Simulation summary

At the r2SCAN+U level, CuPd2PtO6 (space group Cmmm) shows a reflectance at 450 nm of 46 %, a reflectance at 550 nm of 43 %, a reflectance at 633 nm of 38 % and a reflectance at 650 nm of 37 %.

According to r²SCAN, Sr3CaRu2O9 (space group P21/c) has an effective mass of electrons along the crystallographic b axis of 2.4 m0, an effective electron mass at 5° to the ab-plane normal of 3.3 m0 and an electron effective mass along a direction 5° from [100] of 11 m0.

At the r2SCAN+rVV10 level, C6H4Br2O (space group P21/c) shows a shortest H–O bond length of 0.99 Å, a shortest C–H bond length of 1.08 Å, a shortest C–O bond length of 1.37 Å, a C–C nearest-neighbor distance of 1.39 Å and a shortest C–Br bond length of 1.89 Å.

At the r²SCAN level, TiNbSnC (space group P63mc) shows a shortest Ti–C bond length of 2.13 Å, a shortest Nb–C bond length of 2.22 Å and a shortest Ti–Sn bond length of 2.95 Å.